Formula	Space group	Case	Functional	⟨d(Si–O)⟩ over 3 O neighbors of the defect Si [Å]
HfO₂	Pca2₁, orthorhombic	Si_Hf-V_O, q = +1, 4-coordinate O site, point group C1	RPBE at r²SCAN's lattice	1.785